First-principles data

r2SCAN+rVV10 predicts that AlCsSiTa8Te8 in P4, No. 75 has a B0 of 35 GPa. HSE predicts that K9HC13O(OH)8 in P-1, No. 2 has a calculated Eg of 0.21 eV. r²SCAN gives full-Heusler Pd2ScSn a formation energy per atom of -0.89 eV per atom. r2SCAN+rVV10 gives Al3LiNaSbTe4 in P1, No. 1 a decomposition energy ΔEd (compound minus competing phases) of 65 meV atom⁻¹. LDA predicts that the (101) surface of PtSbAs in Pnma has a work function Φ of 4.87 eV. r2SCAN+U gives Zn15Ni13Co2O30(OH)2 in Cm (remark: the magnetic order is undecided) a largest local moment of 2.46 Bohr magnetons, a magnetisation μ0M of 0.54 T, a magnitude of the spin polarisation P at the Fermi energy of 100 % and an E(lowest non-FM order) − E(FM) of 1 meV per magnetic atom. r2SCAN+rVV10 predicts that As2Se3 in R3, No. 146 has a formation energy per atom of -0.09 eV per atom. In experiments on As2Se3 (phase not stated), the formation enthalpy is -24.5 kcal/mol (298 K). r2SCAN+rVV10 gives Bi2PbTe7 in P-3m1, No. 164 a formation energy per atom of -0.20 eV per atom.